Simulation summary

compound	space group	case	theory	result
InAlAsSb	R3m	under -1.2% of biaxial strain in the (0001) plane (on the ordered crystal's own axes)	PW91	calculated gap between filled and empty levels 0.000 eV
BeZnO2	P3m1	(11-20) surface, 4.5 Å film	PW91	electron affinity 3.36 eV